First-principles data

gaseous RhF3 (name: rhodium trifluoride) was studied in ωB97M-V//ωB97X-D3(BJ), where its weight of Rh-centered 4d orbitals in the vertical-ionization hole orbital equals 76 %, its weight of F-centered 2p orbitals in the vertical-ionization hole orbital equals 13 %, its weight of Rh-centered 5s orbitals in the vertical-ionization hole orbital equals 9 % and its rms radius of the hole orbital for vertical ionization equals 1.1 angstrom. NiAl (CsCl prototype), Σ5 (310)[001] symmetric tilt GB, Ta on Ni site (one solute atom per 0.78 nm²) was studied in r²SCAN (remark: not checked against measurements; the host has moments that may be an artifact), where its effect of solute on work of separation, per solute atom, Rice-Wang (positive = cohesion-enhancing, negative = embrittling), ground-state solute site on either fracture surface equals 0.66 eV, its W_sep(segregated) − W_sep(clean), solute at the lowest-energy site on either fracture surface equals 0.14 J/m² and its E_seg^FS (substitutional in bulk NiAl → lowest-energy site on either fracture surface, negative = bound) equals -1.57 eV. an isolated pair of neutral Mg and As atoms (lowest electronic state found, relative to the separate atoms) was studied in scalar-relativistic r²SCAN (remark: not checked against measurements), where its interatomic potential at 0.5 Å equals 799.4 eV, its interatomic potential at 0.6 Å equals 470.0 eV, its interatomic potential at 0.7 Å equals 276.1 eV, its interatomic potential at 0.8 Å equals 163.9 eV, its interatomic potential at 0.9 Å equals 101.1 eV and its interatomic potential at 1 Å equals 65.19 eV. Within PBEsol (partly with r²SCAN force constants) + T-matrix and Boltzmann transport, Mg on C's site in C [Fd-3m] (charge -2, no free-carrier scattering, 1e20 defects/cm³) (remark: the same calculation in r2SCAN missed its lab check on dopants that give free carriers; from a small supercell, whose images affect the defect strongly) is found to have a drop in κ_lat at T = 300 K of 71 % and a defect-induced thermal resistivity at 300 K of 1.1 m K/kW. The reaction [C4H8O]* + Ru(chd)(CO)3 → [C4H8O]Ru(chd)(CO)2* + CO (Ru(chd)(CO)3 = tricarbonyl(1,3-cyclohexadiene)ruthenium) at a full inhibitor layer of butanal (bound by butanal → C4H8O*; 0.9 per nm²) on amorphous Si3N4 surface with 4.3 NH2 nm⁻² and 4.3 NH nm⁻² (1.16 nm² cell, gas at 10 Pa) was studied in transition-state theory on ωB97M-V//r²SCAN+rVV10 (remark: not checked against measurements; a structure isn't fully relaxed; from a constrained structure, not a true saddle; its edge-sharing tetrahedra may be unusually reactive; one patch of a glass that a learned potential made; the slab has a lower form; with estimated vibrations), where its log10[k(250 °C)/s⁻¹] for the adsorbed precursor state reacting equals -27.4. Within B3LYP-D4/C-PCM, the second transition state in the aqueous cleavage of the Sb-O bond of Sb(OH)2-OSb(OH)2 (a cluster model of the native oxide of a III-V compound of Sb) by HF2⁻ (3 further explicit waters, etchant at 1 mol/L, associative path; at this point: 2 H transfers) is found to have a Sb-O bond distance (bond to the leaving group) of 2.170 angstrom and an imaginary frequency magnitude of 671 cm^-1. the gas-phase dissociative ionization e⁻ + AlMe2(AsH3) → AlMe2⁺ + AsH3 + 2 e⁻ was studied in ωB97M-V//ωB97X-D3(BJ) (remark: not checked against measurements), where its thermochemical threshold Eth(0 K) equals 6.22 eV. Within r²SCAN, an In atom (bonded to 4 O; to 6 O without the defect; 2.64 Å from the defect) at an O vacancy holding two H (charge 0; as two H on metals; the missing O was bonded to 4 In; nearest metals In at 2.3 Å, In at 2.6 Å, In at 2.6 Å, In at 2.8 Å and Zn at 3.0 Å) in non-crystalline In-Zn oxide of metal composition In:Zn = 1:2 (remark: such values missed their lab check, which had only other elements; a learned potential made the glass) is found to have a quadrupole coupling constant C_Q of ¹¹⁵In of 240 MHz and an EFG asymmetry parameter η of 0.51. hydrogen interstitial (H_i) in a-InGaZnO4 quenched at a rate of 270 K/ps (charge +1, as a hydroxyl whose O is bonded to Zn at 1.86 Å, Zn at 1.96 Å, with the next O 1.66 Å from H) was studied in r²SCAN (remark: a learned potential made the glass; this method's wavenumbers just missed their lab check), where its harmonic O–H stretch wavenumber equals 3335 cm^-1, its d_O-H equals 0.983 angstrom and its H Bader charge equals 0.61 e. Within HSE, Si in an interstitial position in wurtzite CdSe [P63mc] is found to have a d_min(Si–Se), q = +2 of 2.54 angstrom and a d_min(Si–Se), q = 0 of 2.37 angstrom. Within PBEsol at r²SCAN's lattice, Ga-site Sn complexed with Ga-site Li in GaN (charge 0, C1 symmetry, local vibrational mode: the 2nd highest of 5, mainly a stretch of N-Li, in a phonon gap) (remark: its lab check passed, but had no case like this) is found to have a harmonic wavenumber of 438 cm^-1. Within r²SCAN+rVV10, SiH2 on (2×1) Si0.5Ge0.5(100) with the dimer dangling bonds saturated by hydrogen, one H per dimer atom (coverage 0.82 per nm², reacted: its Si on 1 Ge and 1 Si, inserted into a surface bond, and in the surface 1 Ge-Si bond opened) (remark: one random arrangement of the alloy) is found to have a closest bonding distance of adsorbate Si to surface Ge of 2.38 angstrom and a shortest Si(ads)–Si(surf) bond of 2.34 angstrom. Within r²SCAN+rVV10, monoclinic (P21/c) ZrO2 with Al on 6.25% of the cation sites and compensating vacancies on 1.56% of the O sites (clamped to the polar phase's (001) plane at -1% biaxial strain, in its own lowest orientation, one quasi-random Zr30Al2O63 cell) (remark: not checked against measurements) is found to have a smallest pseudocubic lattice constant of 4.993 angstrom, a middle pseudocubic lattice parameter of 5.204 angstrom and a longest pseudocubic axis of 5.321 angstrom. Within GGA-PBEsol, the Σ15 (5-12)[11-2] symmetric tilt grain boundary in fluorite CoSi2 (remark: not checked against measurements; may include another fault beside the boundary; a lower structure may exist) is found to have a work of separation (W_sep) of 2.98 J/m². Within r²SCAN, the fcc Rh(111)/O/fcc Rh(111) junction with 28.4 O atoms per nm² (listed from the bottom up, close-packed rows parallel, the two leads twinned) (remark: an idealized interface) is found to have a mean net atomic charge of interlayer O (Bader analysis) of -0.93 e and a minimum O-Rh internuclear distance of 1.99 angstrom. hydrogen transfer from adsorbed Ta(NH3)Cl2 to the N-terminated ε-TaN(10-11) surface to form adsorbed Ta(NH2)Cl2 was studied in harmonic transition-state theory on r²SCAN+rVV10//rev-vdW-DF2 (remark: the same calculation in rev-vdW-DF2 missed its lab check on barriers), where its lg(k_fwd/s⁻¹) at 200 °C equals 6.7, its lg(k_fwd/s⁻¹) at 300 °C equals 7.7, its lg(k_fwd/s⁻¹) at 400 °C equals 8.4 and its log10 of the reverse rate constant in s⁻¹ at 300 °C, per site at unit coverages equals -5.5. benzene adsorbed on bare α-Al2O3(0001) (coverage 0.73 per nm², intact) was studied in r²SCAN+rVV10, where its E_ads (negative for stable adsorption) equals -1.01 eV. The initial uptake of tricarbonyl(trimethylenemethane)ruthenium after the inhibitor (dimethylamino)trimethylsilane (100 Pa; a full layer wherever it stays) on bare Ru(0001) versus amorphous SiO2 with 4.1 F per nm² (precursor at 10 Pa) was studied in transition-state theory on r²SCAN+rVV10 (no better than guessing on published processes) (remark: this method missed its lab check on sticking probabilities; first steps on ideal surfaces, not a film's selectivity; one patch of a glass that a learned potential made; the slab has a lower form; this approach missed its lab check on selectivity; uptake on Ru(0001) is rough; uptake on fluorinated SiO2 is rough), where its log10 of the uptake rate on Ru(0001) over that on fluorinated SiO2 (150 °C) equals 6.8, its log10 of the uptake rate on Ru(0001) over that on fluorinated SiO2 (250 °C) equals 5.1 and its log10 of the uptake rate on Ru(0001) over that on fluorinated SiO2 (350 °C) equals 4.0. The reaction [CO2]H* + RuO4 → [CO2]ORuO2(OH)* at a full inhibitor layer of HCOOH (bound by HCOOH + OH* → CHO2* + H2O; 4.1 per nm²), less one molecule per cell, on amorphous SiO2 with 4.1×10¹⁴ OH/cm² (1.45 nm² cell, gas at 10 Pa) was studied in transition-state theory on r²SCAN+rVV10 (remark: not checked against measurements; one patch of a glass that a learned potential made; the reference layer relaxed to a lower form; the slab has a lower form; with estimated vibrations), where its Arrhenius Ea of the reaction from the adsorbed state at 250 °C equals 0.79 eV, its log10 of the frequency factor for reaction of the adsorbed molecule in s⁻¹ at 250 °C equals 11.8, its log10[k(250 °C)/s⁻¹] for the adsorbed precursor state reacting equals 4.1, its log kb (base 10, backward reaction, s⁻¹) at 250 °C equals -6.0 and its log10 γ (γ = reaction probability per collision) at 250 °C equals -5.4. the reaction Hf(HI)N* → HfN* + HI* on Hf/N-terminated HfN(100) was studied in rev-vdW-DF2 (remark: freeing the products takes more than this barrier; the saddle is mainly another motion than the bond's breaking; a reactant or product has no intact minimum), where its length of the breaking Hf-I bond in the transition state equals 3.29 angstrom, its modulus of the imaginary harmonic frequency of the transition structure on a rigid slab equals 20 cm^-1, its Q_ads^TS (Bader, net) equals -0.47 e and its change in forward activation energy on including zero-point energy equals 0.04 eV. A C atom (bonded to 3 H and C; one of 2 alike) of intact adsorbed SiH3(NEt2) on bare Si(100) in the p(2×2) buckled-dimer reconstruction (coverage 0.85 per nm²) was studied in r²SCAN+rVV10 (remark: at best metastable, as a reacted form is lower), where its d_C-H equals 1.09 angstrom, its bond length d(C-C) equals 1.51 angstrom and its height h above the top non-H atom of the adsorbate-free slab equals 2.7 angstrom. the Br-loss channel forming RhBr2⁻ in DEA to gaseous RhBr3 was studied in CCSD(T)//ωB97X-D3(BJ) (remark: not checked against measurements; a ground state's spin is unsure), where its thermochemical threshold Eth(0 K) equals -1.69 eV. Within r²SCAN-D4//ωB97X-D3(BJ), gaseous HiPr-fmd (name: N,N'-diisopropylformamidine) is found to have an adiabatic ionization energy (AIE) of 7.61 eV. Within rev-vdW-DF2//r²SCAN+rVV10, the reaction PH3(g) → PH2* + H* (dissociative adsorption) at the two atoms of one dimer (bare Ge and bare Ge) on otherwise Cl-saturated Ge(001)(2×1) (2.56 nm² cell) (remark: r2SCAN+rVV10 missed its lab check on barriers) is found to have an activation barrier from the adsorbed state of 1.15 eV, a saddle-point energy relative to the separated reactants of -0.17 eV and an Ea,rev of 1.18 eV. An O atom (bonded to 1 In and 3 Zn; 3.36 Å from the defect) at interstitial H (charge -1; as H on metal; nearest metals Zn at 1.6 Å, Zn at 1.7 Å, In at 3.0 Å, Zn at 3.3 Å and In at 3.4 Å) in non-crystalline In-Zn oxide of metal composition In:Zn = 2:1 was studied in r²SCAN (remark: such values missed their lab check; a learned potential made the glass; usually not the lowest form at this charge), where its ¹⁷O C_Q equals 1.17 MHz and its EFG asymmetry parameter η equals 0.16. Cl substituting for Co at the coincidence interface of Si-terminated CoSi2(111) with Ti(0001) (one solute atom per 0.86 nm², matched at 7:12 surface cells, rotated by 10.9°, Ti strained by -2.2% and -2.2%) was studied in r²SCAN (remark: not checked against measurements; an idealized interface, with no sites tried inside the Ti; the partner has distorted; a lower, rearranged form isn't counted; the host has moments that may be an artifact; the interface was relaxed in a higher electronic state), where its ΔE_seg for the lowest-energy segregation site, bulk CoSi2 substitutional reference (negative = attractive) equals -0.59 eV. An O atom (bonded to 2 Ga and 2 Zn; 3.71 Å from the defect) at interstitial H (charge -1; as H on metal; nearest metals Zn at 1.7 Å, Zn at 1.8 Å, In at 2.1 Å, In at 3.1 Å and In at 3.3 Å) in a-In–Ga–Zn–O with cation ratio In:Ga:Zn = 2:1:1 was studied in r²SCAN (remark: not checked against measurements; a learned potential made the glass; usually not the lowest form at this charge; without the cell's charged background, about 0.2 eV higher per unit of positive charge; with the core hole its sign may differ), where its O 1s XPS binding energy shift (initial-state approximation) referenced to the mean of all O sites in the defect-free film equals 0.47 eV and its change in the atom's initial-state O 1s binding energy on introducing the defect equals 0.05 eV. Within r²SCAN+rVV10 on rescaled rev-vdW-DF2 geometries, germanium incorporated at one Si lattice site 3.2 Å beneath the Mo3Si(110) surface (Si-terminated) (remark: the same calculation in rev-vdW-DF2 missed its lab check on pure metals) is found to have a substitutional formation energy E_form (Ge supplied by solid germanium, Si removed to solid silicon) of 0.63 eV. An In atom (bonded to 6 O at 2.06 to 2.60 Å) in a-In–Ga–Zn–O with cation ratio In:Ga:Zn = 2:2:1 (defect-free, quenched sample 7) was studied in r²SCAN with semicore states (remark: such values missed their lab check, which had only other elements; a learned potential made the glass), where its quadrupole coupling constant C_Q of ¹¹⁵In equals 258 MHz. Within BEEF-vdW on rescaled rev-vdW-DF2 geometries, As_Cu in CuAl2(001) (θ phase, Al-terminated, site depth 3.5 Å) (remark: the same calculation in rev-vdW-DF2 missed its lab check on pure metals) is found to have an E_form(As_Cu) with respect to AsH3(g) − 3/2 H2(g) and solid Cu of 0.71 eV. Within optB88-vdW//rev-vdW-DF2, the elementary step Mo(NH2)F2* → Mo(HF)(NH)F* on β-Mo2N(001) with Mo/N termination (remark: this method puts whole depositions too far uphill) is found to have a ΔE of reaction with adsorbates at infinite separation of 1.35 eV. Within r²SCAN, interstitial W diffusion in Ta2C [P-3m1] is found to have a Bader atomic charge of tungsten in the transition-state configuration of -0.55 e, a local magnetic moment on W in the transition state of 0.0 μB, a relaxation volume at the saddle point of 25.4 Å³, a closest W-C contact in the saddle-point configuration of 2.06 angstrom and a closest W-Ta contact in the saddle-point configuration of 2.27 angstrom.